Q: What does r2SCAN+rVV10 give for PdAuTe4 (P2/m, #10)?
A: The interband ε2 (0.5 eV) is 68, the interband ε2 (0.75 eV) is 62, the interband ε2 (1 eV) is 45, the interband ε2 (1.25 eV) is 39, the interband ε2 (1.5 eV) is 36 and the interband ε2 (2 eV) is 23.